clean AlN(0001)-(2×2) with Al adatoms, reaction AlCl3(g) → AlCl2* + Cl* (dissociative adsorption; AlCl2 goes to the Al adatom and Cl to the Al rest atom) at an adatom and the nearest rest atom (bare Al and bare Al), 1.00 nm² cell / r²SCAN+rVV10 / ZPE correction to the adsorption energy of the unreacted adsorbed state 0.01 eV
scission of the Si-N bond of Si(OH)$_{2}$F-NHSiH$_{3}$ (a Si3N4 model cluster) by H$_{2}$F$_{3}$⁻ in aqueous solution, 3 further explicit waters, etchant at 1 mol/L, associative path / PBE0-D3(BJ)/SMD//B3LYP-D4 (remark: this method missed its lab check; ωB97M-V's Si-N barriers are far below those from measured etch rates) / ΔG‡ at 25 °C (maximum rise in G from the reactants or any prior minimum) 50.3 kJ/mol / base-10 logarithm of the per-bond Eyring rate in s⁻¹ at 25 °C and an etchant concentration of 1 mol L⁻¹ 4.0